[optPBE-vdW] beta1-Cu3Al [Fm-3m], Zn substituting for Cu (next to 8 Cu), 8.33% Zn (remark: doubtful): mean density of states in a window of roughly ±0.4 eV centred on EF = 0.299 states/eV per atom